Calculated properties

At the r2SCAN+rVV10 level, In₂Sn₃Bi₂ (Pnnm, No. 58) shows an Ep,mid/Ep,max of the three principal plasma energies of 0.75, a planar-surface αs of 17 %, a visible light transmittance of a film 200 nm thick of 0.00 %, a −ε1/ε2 at 555 nm of 1.60, a R at 555 nm of 83 % and a reflectivity difference ΔR between polarisations at λ = 555 nm of 7 points.
According to Boltzmann equation in r2SCAN+U, with Pt's mass set to 50.9, PtVO4 (I41md) (temperature: 300, mass of: Pt, mass: 50.9) has a mean fractional linewidth ⟨Γ/ω⟩ at room temperature from the phonon BTE (r2SCAN+U, one element assigned a different mass) of 0.98 %, a relative coherence contribution to the lattice thermal conductivity at room temperature (BTE, r2SCAN+U, mass of one element modified) of 2.00 %, a ratio of four-phonon to total scattering for heat-transporting modes at room temperature in an r2SCAN+U BTE calculation with the mass of one atomic species altered of 4.3 % and a Λ50 at room temperature (phonon BTE, r2SCAN+U, mass of one element changed) of 81.3 nm.